First-principles data

gas-phase ion-pair formation e⁻ + Ge(O)Me2 → GeMe2⁺ + O⁻ + e⁻ by ωB97M-V//ωB97X-D3(BJ) (remark: not checked against measurements; unsure, as CCSD(T) disagrees) => thermochemical threshold energy at 0 K 11.03 eV
wurtzite-phase AlN(0001) layer between two tungsten (110) contacts held at the same potential, single-domain slab with 12 cation planes, bcc tungsten strained to fit it, atomically abrupt interfaces by RPBE on r2SCAN+rVV10 geometries (remark: the same calculation in r2SCAN+rVV10 missed its lab check; includes any change in the interface's bonding) => change in the electron barrier on polarization switching (pointing away from the electrode minus toward it) -0.85 eV
HfCo6Ge6 (P6/mmm, hexagonal), at the r2SCAN equilibrium geometry by HSE => ballistic conductance per area (across the (0001) plane) 0.682 ×10¹⁵ S/m², ballistic conductance per area (across the (10-10) plane) 0.294 ×10¹⁵ S/m², ballistic conductance per area (across the (11-20) plane) 0.302 ×10¹⁵ S/m², ballistic conductance per area (across the (10-11) plane) 0.431 ×10¹⁵ S/m²
a-In2O3, In atom (with a share of the trapped electrons; neighbours O at 2.10, 2.16, 2.25 and 2.43 Å; nearest metal In at 2.86 Å; 1.75 Å from the defect) at an O vacancy (charge 0; the missing O was bonded to 3 In; nearest metals In at 1.8 Å, In at 1.8 Å, In at 2.5 Å, In at 3.4 Å and In at 3.7 Å) by HSE06 on r2SCAN geometries (remark: such values missed their lab check, which had only other elements; a learned potential made the glass) => quadrupole coupling C_Q of ¹¹⁵In -266 MHz, field-gradient asymmetry η 0.65
RhH(CO)2(a) → RhH(CO)(a) + CO(a) on the rhodium (111) surface by rev-vdW-DF2 (remark: this method puts whole depositions too far uphill) => reaction energy (each species adsorbed separately) 0.01 eV
gas-phase dissociative electron attachment e⁻ + HMe-amd → CH3NHCNCH3⁻ + CH3, parent molecule: N,N'-dimethylacetamidine by B2GP-PLYP-D3(BJ)//ωB97X-D3(BJ) (remark: not checked against measurements) => thermochemical threshold energy at 0 K 2.92 eV
4H-silicon carbide, P substitutional on C paired with a Si vacancy defect, Si on h and C on k, m = 0 μB at charge -1, m = 1 μB at charge -2, q = -2 in a metastable configuration by DD-r2SCAN (remark: the same atoms are lower as another defect; a lower electronic state was found; such values missed their lab check) => relaxation energy (charge -1, from the geometry of charge -2) 0.50 eV, Huang Rhys factor (charge -1, from the geometry of charge -2) 14, effective phonon energy (charge -1, along the -1/-2 configuration coordinate) 30 meV, relaxation energy (charge -2, from the geometry of charge -1) 0.57 eV, Huang Rhys factor (charge -2, from the geometry of charge -1) 15, effective phonon energy (charge -2, along the -1/-2 configuration coordinate) 34 meV
β-silicon nitride (P6_3/m, hexagonal), Ge substitutional on Si paired with a N vacancy defect, nitrogen site having 3 silicon neighbours, mean distance 1.74 Å, excess of spin-up over spin-down worth 0 μB at charge +1 and 1 μB at charge 0, charge 0 relaxed to a metastable form by r²SCAN => mass-weighted displacement ΔQ between the charge states (+1/0) 1.96 amu^½ Å, largest displacement of an atom between the charge states (+1/0) 0.15 Å
a-InZnO (In:Zn = 1:3), In atom (bonded to 5 O; 2.03 Å from the defect) at an O vacancy (charge +2; the missing O was bonded to 3 In and 1 Zn; nearest metals In at 2.0 Å, In at 2.2 Å, In at 2.6 Å, Zn at 2.8 Å and Zn at 2.9 Å) by LAK on r2SCAN geometries (remark: such values missed their lab check, which had only other elements; a learned potential made the glass; includes a lasting rearrangement of the glass) => quadrupole coupling C_Q of ¹¹⁵In -312 MHz
free-standing rutile (P42/mnm) TiO2(101) slab with 6 cation layers, (2×1) surface cell of 50 Å², 1 NH3 adsorbed per side by r2SCAN+rVV10 (remark: not checked against measurements) => effective coordination number in cation layer 1 (counted from the surface, mean of both faces) 4.5, effective coordination number in cation layer 2 (counted from the surface, mean of both faces) 5.7, effective coordination number in cation layer 3 (counted from the surface, mean of both faces) 5.9
amorphous HfO2 surface with an OH density of 6.7 nm⁻², HfCl4 adsorbed on a full inhibitor layer of butanethiol (bound by BuSH + OH* → C4H9S* + H2O; 3.3 per nm²), less one molecule per cell,, cell footprint 1.19 nm² by ωB97M-V//r2SCAN+rVV10 (remark: not checked against measurements; one patch of a glass that a learned potential made) => molecular adsorption energy (negative if bound) -1.79 eV
α-Al2O3 (R-3c), Cu on Al's site, charge +1, spin 1/2, about C1 symmetry, nucleus: O with 1 Cu at 1.86 Å and 3 Al at 1.90 to 2.05 Å, 1.86 Å from the atom with the most spin by r2SCAN on HSE06 geometries => quadrupole coupling eQVzz/h of ¹⁷O -8.56 MHz, net spin on the atom (in its Voronoi cell) -0.023 electrons
reaction HiPr-amd* → iPr-amd* + H* on Ni/Si-terminated NiSi(111), HiPr-amd: N,N'-diisopropylacetamidine, iPr-amd: N,N'-diisopropylacetamidinate by RPBE//rev-vdW-DF2 (remark: not checked against measurements) => reaction energy (each species adsorbed separately) -0.40 eV
amorphous InGaZnO4 generated with a cooling rate of 3 K/ps, O atom (bonded to 2 Ga and 1 Zn; 2.77 Å from the defect) at an O vacancy holding one H (charge +1; as H on metal; the missing O was bonded to 1 In, 1 Ga and 2 Zn; nearest metals Ga at 1.9 Å, Zn at 2.1 Å, Zn at 2.5 Å, In at 2.6 Å and Ga at 3.5 Å) by HSE06 on r2SCAN geometries (remark: such values missed their lab check; a learned potential made the glass) => quadrupole coupling C_Q of ¹⁷O 4.52 MHz
hydrogenated amorphous silicon nitride (SiN:H) with 20% H (modelled as Si44N62H26), one triplet O2 molecule, at one cell's lowest site, centred 2.03 Å from the nearest atom of the undisturbed glass, closest contact O to H 1.89 Å, at rest by r2SCAN+rVV10 (remark: the glass is a bond-switching model; the search can miss sites where the gas takes an electron or reacts) => Bader charge of the molecule -0.13 e, share of the free molecule's spin that stays on it 0.94, bond length in the molecule 1.234 Å, largest displacement of an atom of the glass 0.33 Å, strain energy of the glass 0.08 eV
SiO2 (amorphous), reaction Si-O + HCl → Si-Cl + H-O of one molecule with one Si-O bond, for one representative 1.62 Å Si–O bond, attacked Si coordinated by 4 O, leaving O by 2 Si, Si–O–Si angle 140° by r2SCAN on r2SCAN+rVV10 geometries (remark: not checked against measurements; a learned potential made the glass) => energy of the molecule beside the bond before it reacts (relative to the free gas and the empty glass) -0.19 eV
RuHCl⁺ + Cl + 2e⁻ channel in electron ionization of gaseous RuHCl2 by CCSD(T)//ωB97X-D3(BJ) (remark: not checked against measurements) => thermochemical threshold energy at 0 K 12.31 eV
(2×1)-reconstructed Si(100) carrying one F on every dimer atom, etch step (*Si)2(*SiF)Si• + PF5(g) → (*Si)2(*SiF)SiF + PF4(g) (the dangling bond taking F from PF5), simulation cell with a 1.18 nm² cross-section parallel to the surface by r2SCAN+rVV10 (remark: not checked against measurements; includes a rearrangement after desorption; its electronic state is in doubt) => desorption energy of the gaseous product -0.41 eV
wurtzite AlN with Zn on 25% of the cation sites and W on 8.33% of the cation sites, stress-free, one quasi-random Al32Zn12W4N48 cell by r²SCAN (remark: not checked against measurements) => lattice constant a 3.178 Å, lattice constant c 5.088 Å
8-formula-unit anatase TiO2 cell containing 2 Al_Ti and 1 oxygen vacancy (V_O), lowest arrangement found, (101) film at 0% biaxial strain, space group P-1 by r2SCAN+rVV10 (remark: not checked against measurements; the anatase cell is partly reconstructed; for one orientation of the dopants) => strain energy relative to the stress-free cell 0.0 meV per formula unit, mean in-plane stress (positive if tensile) 0.0 GPa
gaseous OsO4⁺, doublet, cation of: osmium tetroxide by ωB97X-D3(BJ) => Hirshfeld charge on the Os atom 1.15 e, least positive Hirshfeld charge on one O atom -0.08 e, most positive Hirshfeld charge on one O atom 0.03 e, Hirshfeld spin population on the Os atom -0.12, lowest Hirshfeld spin population on one O atom -0.07, highest Hirshfeld spin population on one O atom 0.83
gas-phase dissociative ionization e⁻ + AlMe2I → AlMeI + CH3⁺ + 2 e⁻ by r2SCAN-D4//ωB97X-D3(BJ) (remark: not checked against measurements) => thermochemical threshold energy at 0 K 13.35 eV
bare ruthenium(0001), tetraisopropoxohafnium adsorbed on a full inhibitor layer of butanethiol (bound by BuSH → C4H9S* + ½ H2; 5.7 per nm²), cell footprint 1.57 nm² by rev-vdW-DF2//r2SCAN+rVV10 (remark: not checked against measurements) => molecular adsorption energy (negative if bound) -0.72 eV
oxidation by aqueous H2O2 of the Si–Si bond in silicon modeled as a SiH2(OH)–SiH2F cluster, 1 M etchant, +3 explicit H2O, multi-step oxidation by LC-ωPBE-D3(BJ)/SMD//B3LYP-D4 (remark: this method missed its lab check) => Gibbs energy of the reactant complex relative to the separated reactants (25 °C) 19.3 kJ/mol, Gibbs energy of the intermediate relative to the separated reactants (with the bond whole, 25 °C) 30.7 kJ/mol, Gibbs energy of the second transition state relative to the separated reactants (Si-O forms, Si-Si breaks, O-O breaks and 2 H transfers, 25 °C) 83.5 kJ/mol, Gibbs energy of the product complex relative to the separated reactants (25 °C) -542.7 kJ/mol